Calculated properties

| compound | space group | case | method | remark | energy of substitution [eV] |
|---|---|---|---|---|---|
| Bi2 Sb2 Se1 Te5 | P-1 | Pb_Bi, 1/6 substitution | PBE+D3(BJ) | doubtful | 0.12 |
| Al2 Ga5 Sb7 | Imm2 | Si_Ga (site 1 of 3), 1/10 substitution | PET-OMAD-S (machine-learned potential) | - | 0.77 |
| γ-InSe | R3m | Si_In (site 1 of 2), 1/14 substitution | PET-OMat-S+D3(BJ) (machine-learned potential) | - | 0.98 |
| As1 Fe1 S1 | P21/c | Sn_As, 1/12 substitution | DFT-PBEsol | - | 1.16 |
| D019 Ti3Al | - | In_Al, 1/6 substitution | DFT (LDA) | - | 0.41 |
| Al1 In1 N2 | P3m1 | S_N (site 2 of 6), 1/24 substitution | PBE+D3(BJ) | doubtful | 2.08 |
| WMo3N4 | P-3m1 | C substituting for N (next to 6 Mo), 1 in 16 | SevenNet-l3i5 (machine-learned potential) | - | 0.32 |
| Ge1 Pt2 Si1 | Pm | Pd_Pt (site 2 of 8), 1/16 substitution | DFT (r2SCAN) | doubtful: it includes the strain energy of another functional's geometry | 0.09 |
| Ge5 Si6 Sn1 | P3m1 | Co_Si (site 3 of 6), 1/18 substitution | PET-OMat-S (machine-learned potential) | - | 1.71 |
| Ge1 Te1 Th1 | I4/mmm | P_Te, 1/10 substitution | PET-MAD-S 1.6 (machine-learned potential) | - | 0.85 |
| wurtzite AlN | P63mc | C substituting for N, under +2.4% of biaxial strain in the (0001) plane, 1 in 24 | DFT-PBE | doubtful: it includes the strain energy of another functional's geometry | 4.50 |
| Cd1 Hg4 Te5 | F222 | Bi_Hg (site 1 of 2), 1/12 substitution | optB88-vdW | doubtful: it includes the strain energy of another functional's geometry | 0.80 |
| N8 Sb3 V3 | R3 | Ge_N (next to 3 V), 1/16 substitution | DFT-PBEsol | doubtful: it includes the strain energy of another functional's geometry | 2.18 |
| Ga1 In2 N5 Sc2 | Cm | O_N (site 4 of 5), 1/15 substitution | DFT (r2SCAN) | - | -1.69 |
| Li2NbOsO6 | R-3 | Sb substituting for Nb, 1 in 4 | DFT-PBEsol | doubtful | 4.82 |
| Ga3 In1 O6 | R3 | Ge_Ga (site 1 of 3), 1/12 substitution | PBEsol+D3(BJ) | doubtful: it includes the strain energy of another functional's geometry | 1.99 |